DFT results

With LDA, we obtain for Ca-substituted perovskite SrTiO3 (4 Ca on Sr sites per 8 formula units) (one SQS realization, cell and positions fully optimized at 0 GPa, Pmm2, axes apc ≤ bpc ≤ cpc) (remark: not checked against measurements; the perovskite cell's tilts and polarity may come from its cation order; the cell is polar, so this may be a frozen ferroelectric's response; omits the quantum motion that keeps real SrTiO3 non-polar; includes local shifts around the defects) an ionic polarization P_ion (nominal charges) of 26.7 μC cm⁻².

Calculations on a (110)-stacked superlattice of perovskite-structured SrTiO3 and BaZrO3 (1 and 1 cation planes in turn, stress-free, space group Fmm2, pseudocubic axes a ≤ b) with PBEsol (remark: not checked against measurements; the cell is polar, so this may be a frozen ferroelectric's response; omits the quantum motion that keeps real SrTiO3 non-polar) yield an ionic polarization P_ion (nominal charges) of 23.6 μC cm⁻².

With r2SCAN+rVV10, we obtain for rutile-structured TiO2 with Ti-site co-substitution of 1 Ga and 1 Ta per 8-f.u. supercell (stress-free Cm structure, most stable atomic arrangement found, ideal rutile cell setting (a ≤ b)) (remark: not checked against measurements; the cell is polar, so this may be a frozen ferroelectric's response; undoped rutile TiO2 comes out much too soft; includes local shifts around the defects) an ionic polarization P_ion (nominal charges) of 6.0 μC cm⁻².

Calculations on perovskite SrTiO3 with 1 Zn for Ti and 2 La for Sr in 4 formula units (lowest arrangement found, stress-free, space group P1, pseudocubic axes a ≤ b ≤ c) with PBEsol (remark: not checked against measurements; the cell is polar, so this may be a frozen ferroelectric's response; omits the quantum motion that keeps real SrTiO3 non-polar; includes local shifts around the defects) yield an ionic polarization P_ion (nominal charges) of 14.0 μC cm⁻².

Calculations on Hf-substituted perovskite SrTiO3 (6 Hf on Ti sites per 8 formula units) (one special quasirandom structure, stress-free, space group P21, pseudo-cubic axes ordered a ≤ b ≤ c) with PBEsol (remark: not checked against measurements; the cell is polar, so this may be a frozen ferroelectric's response; omits the quantum motion that keeps real SrTiO3 non-polar; includes local shifts around the defects) yield an ionic polarization P_ion (nominal charges) of 6.1 μC cm⁻².

Calculations on perovskite (CaTiO3)_8 containing 1 Ca-site La and 1 Ti-site Al (one special quasirandom structure, stress-free, space group P1, pseudo-cubic axes ordered a ≤ b ≤ c) with PBEsol (remark: not checked against measurements; the cell is polar, so this may be a frozen ferroelectric's response; includes local shifts around the defects) yield an ionic polarization P_ion (nominal charges) of 3.1 μC cm⁻².

With r2SCAN+rVV10, we obtain for a perovskite BaTiO3 supercell of 8 formula units with 2 Ba replaced by La and another 1 Ba removed (stress-free monoclinic Cm phase, most stable ordering found, pseudocubic frame with a ≤ b ≤ c) (remark: not checked against measurements; functionals disagree on how polar it is; the cell is polar, so this may be a frozen ferroelectric's response; includes local shifts around the defects) an ionic polarization P_ion (nominal charges) of 16.7 μC cm⁻².

Calculations on Sn-substituted perovskite SrTiO3 (3 Sn on Ti sites per 8 formula units) (one special quasirandom structure, stress-free, space group P1, pseudo-cubic axes ordered a ≤ b ≤ c) with PBEsol (remark: not checked against measurements; functionals disagree on how polar it is; the cell is polar, so this may be a frozen ferroelectric's response; omits the quantum motion that keeps real SrTiO3 non-polar; includes local shifts around the defects) yield an ionic polarization P_ion (nominal charges) of 8.8 μC cm⁻².

Calculations on perovskite BaTiO3 with 4 Hf for Ti in 8 formula units (one quasi-random cell, stress-free, space group Cc, pseudocubic axes a ≤ b ≤ c) with LDA (remark: not checked against measurements; the cell is polar, so this may be a frozen ferroelectric's response; includes local shifts around the defects) yield an ionic polarization P_ion (nominal charges) of 10.4 μC cm⁻².

Calculations on perovskite (SrTiO3)_8 containing 4 Sr-site La and 4 Ti-site Ga (one special quasirandom structure, stress-free, space group P1, pseudo-cubic axes ordered a ≤ b ≤ c) with PBEsol (remark: not checked against measurements; the cell is polar, so this may be a frozen ferroelectric's response; omits the quantum motion that keeps real SrTiO3 non-polar; includes local shifts around the defects) yield an ionic polarization P_ion (nominal charges) of 2.8 μC cm⁻².

Calculations on Ba-substituted perovskite SrTiO3 (5 Ba on Sr sites per 8 formula units) (Cm structure, one quasi-random supercell, no external stress, pseudo-cubic axes a, b, c from shortest to longest) with PBEsol (remark: not checked against measurements; the cell is polar, so this may be a frozen ferroelectric's response; omits the quantum motion that keeps real SrTiO3 non-polar; includes local shifts around the defects) yield an ionic polarization P_ion (nominal charges) of 20.0 μC cm⁻².

With r2SCAN+rVV10, we obtain for rutile TiO2 codoped with 1 Al_Ti and 1 F_O per 8 f.u. (lowest-energy configuration found, (110) film epitaxially strained to SnO2, space group P1, axes of the ideal rutile cell with a ≤ b) (remark: not checked against measurements; the cell is polar, so this may be a frozen ferroelectric's response; undoped rutile TiO2 comes out much too soft; includes local shifts around the defects) an ionic polarization P_ion (nominal charges) of 16.9 μC cm⁻².

With LDA, we obtain for Ba-substituted perovskite SrTiO3 (1 Ba on Sr sites per 8 formula units) (stress-free, space group P1, pseudocubic axes a ≤ b ≤ c) (remark: not checked against measurements; functionals disagree on how polar it is; the cell is polar, so this may be a frozen ferroelectric's response; omits the quantum motion that keeps real SrTiO3 non-polar; includes local shifts around the defects) an ionic polarization P_ion (nominal charges) of 4.1 μC cm⁻².

With r2SCAN+rVV10, we obtain for Ba-substituted perovskite SrTiO3 (4 Ba on Sr sites per 8 formula units) (one quasi-random cell, (001) film at -1% biaxial strain, space group P42mc, pseudocubic axes a ≤ b) (remark: not checked against measurements; for one orientation of the dopants; the cell is polar, so this may be a frozen ferroelectric's response; omits the quantum motion that keeps real SrTiO3 non-polar; includes local shifts around the defects) an ionic polarization P_ion (nominal charges) of 19.4 μC cm⁻².

With PBEsol, we obtain for rutile TiO2 with 1 Hf for Ti in 8 formula units ((110) film clamped to the lattice of RuO2, space group P1, the ideal rutile cell's axes a ≤ b) (remark: not checked against measurements; functionals disagree on how polar it is; for one orientation of the dopants; the cell is polar, so this may be a frozen ferroelectric's response; undoped rutile TiO2 comes out much too soft; includes local shifts around the defects) an ionic polarization P_ion (nominal charges) of 9.7 μC cm⁻².

With PBEsol, we obtain for a (110) superlattice of perovskite SrTiO3 and CaHfO3 (1 and 1 cation planes in turn, stress-free, space group Ccc2, pseudocubic axes a ≤ b) (remark: not checked against measurements; the cell is polar, so this may be a frozen ferroelectric's response; omits the quantum motion that keeps real SrTiO3 non-polar) an ionic polarization P_ion (nominal charges) of 26.2 μC cm⁻².